First-principles data

Task: estimate the DFT (r2SCAN) result for HoZn₃ (space group #62).
Answer: per-atom electron population of the occupied Ho(5d) states 2.9, normalized first moment of the occupied Ho 5d projected density of states about EF -2.07 eV, per-atom electron population of the occupied Zn(3d) states 9.9 and normalized first moment of the occupied Zn 3d projected density of states about EF -7.34 eV

Q: What does DFT (r2SCAN) give for Ca₃Ge₅ (space group #63)?
A: The per-atom electron population of the occupied Ge(4s) states is 1.6, the normalized first moment of the occupied Ge 4s projected density of states about EF is -8.23 eV, the per-atom electron population of the occupied Ge(4p) states is 3.1 and the normalized first moment of the occupied Ge 4p projected density of states about EF is -2.97 eV.

Q: What does DFT (r2SCAN) give for Zr₅Sb₃ (space group #193)?
A: The per-atom electron population of the occupied Zr(4d) states is 3.3, the normalized first moment of the occupied Zr 4d projected density of states about EF is -2.08 eV, the per-atom electron population of the occupied Sb(5s) states is 1.4, the normalized first moment of the occupied Sb 5s projected density of states about EF is -10.55 eV, the per-atom electron population of the occupied Sb(5p) states is 3.6 and the normalized first moment of the occupied Sb 5p projected density of states about EF is -3.95 eV.

Task: estimate the DFT (r2SCAN) result for Ca2Pd6Ge (space group C2/m).
Answer: per-atom electron population of the occupied Pd(4d) states 9.5, normalized first moment of the occupied Pd 4d projected density of states about EF -2.84 eV, per-atom electron population of the occupied Ge(4s) states 1.5, normalized first moment of the occupied Ge 4s projected density of states about EF -9.40 eV, per-atom electron population of the occupied Ge(4p) states 2.8 and normalized first moment of the occupied Ge 4p projected density of states about EF -4.05 eV

Q: What does DFT (r2SCAN) give for ZrNiAuIn (space group F-43m)?
A: The per-atom electron population of the occupied In(5s) states is 1.2, the normalized first moment of the occupied In 5s projected density of states about EF is -6.71 eV, the per-atom electron population of the occupied In(5p) states is 2.6 and the normalized first moment of the occupied In 5p projected density of states about EF is -3.43 eV.

Task: estimate the DFT (r2SCAN) result for LaF₃ (space group #194).
Answer: per-atom electron population of the occupied La(5d) states 0.9, La 5d-band center vs. VBM (occupied states) -2.45 eV, per-atom electron population of the occupied La(4f) states 0.2, La 4f-band center vs. VBM (occupied states) -1.63 eV, per-atom electron population of the occupied F(2p) states 5.5 and F 2p-band center vs. VBM (occupied states) -1.59 eV

Q: What does DFT (r2SCAN) give for Sc₂Rh₅B₂As (space group #127)?
A: The per-atom electron population of the occupied Sc(3d) states is 1.7, the normalized first moment of the occupied Sc 3d projected density of states about EF is -3.22 eV, the per-atom electron population of the occupied Rh(4d) states is 8.2, the normalized first moment of the occupied Rh 4d projected density of states about EF is -3.50 eV, the per-atom electron population of the occupied B(2p) states is 2.5 and the normalized first moment of the occupied B 2p projected density of states about EF is -4.70 eV.

Q: What does DFT (r2SCAN) give for Sc₅BTe₄ (space group #87)?
A: The per-atom electron population of the occupied Sc(3d) states is 1.8, the normalized first moment of the occupied Sc 3d projected density of states about EF is -2.51 eV, the per-atom electron population of the occupied B(2p) states is 2.8, the normalized first moment of the occupied B 2p projected density of states about EF is -1.57 eV, the per-atom electron population of the occupied Te(5s) states is 1.7 and the normalized first moment of the occupied Te 5s projected density of states about EF is -12.36 eV.